First-principles data

Compound & Symmetry & Method & Volume per atom [Å³ per atom] \\
\hline
triclinic Al1 As2 B10 Ga1 N10 & P1 & r²SCAN+D3(BJ) & 12.4 \\